{"formula": "indium(III) antimonide (InSb)", "case": "Va_In⁰ defect, 32-atom cell, Sb-rich", "xc": "PET-OMat-S+D3(BJ) (machine-learned potential)", "defect formation energy [eV]": 1.90}